Compound  Symmetry  Case  Theory  Remark  Isotropic ¹⁷⁷Hf hyperfine coupling a [MHz]  Axial ¹⁷⁷Hf hyperfine coupling b (A∥ = a + 2b) [MHz]
monoclinic HfO$_{2}$  P2$_{1}$/c, #14  substitutional Nb on the Hf site (NbHf), charge 0, spin 1/2, about C1 symmetry, nucleus: Hf with 7 O at 2.05 to 2.25 Å, 3.45 Å from the atom with the most spin  r2SCAN on HSE06 geometries  hardly checked against measurements for such a metal; the isotropic part lacks core polarization  5.69  -0.17